DFT results

HSE06 hybrid DFT gives a Zn–Ga defect pair (ZnAl–GaAl) in α-aluminium oxide (charge +1, spin 1, about C1 symmetry, nucleus: O with 3 Al at 1.89 to 1.96 Å and 1 Zn at 2.07 Å, 2.63 Å from the atom with the most spin) (remark: HSE06, which gave the structure, may spread the hole too far) a Fermi contact hyperfine coupling a_iso of ¹⁷O of -16.1 MHz, an A_dip(¹⁷O) (A∥ = A_iso + 2A_dip) of -23.7 MHz, a ¹⁷O quadrupole coupling constant of -5.22 MHz, an EFG asymmetry parameter η of 0.45, an atomic spin population (Voronoi partitioning) of 0.295 electrons and a s contribution to the site's PAW-sphere spin magnetisation of 0.006 electrons.